Simulation summary

SevenNet-0 (machine-learned potential) predicts that BaSrZr2O6 in P4/mmm has an energy per atom referenced to the Amm2 structure of 0.77 meV atom⁻¹.
WC predicts that rhombohedral barium titanate in No. 160 has an energy per atom referenced to the Amm2 structure of -0.29 meV atom⁻¹.
DFT-PBEsol gives Pb2ZrTiO6 in P4mm an energy per atom referenced to the Amm2 structure of -7.65 meV atom⁻¹.